DFT results

Formula & Case & Functional & Remark & Zinc-67 quadrupolar coupling C_Q [MHz] \\
\hline
amorphous InGaZnO₄ quenched at 270 K/ps & Zn atom (bonded to 5 O; to 4 O without the defect; 2.57 Å from the defect) at interstitial H (charge +1; as a hydroxyl; nearest metals Ga at 2.3 Å, Zn at 2.5 Å, Zn at 2.6 Å, Ga at 2.6 Å and Zn at 2.8 Å) & HSE06 on r2SCAN geometries & such values missed their lab check; a learned potential made the glass; includes a lasting rearrangement of the glass & -31.9 \\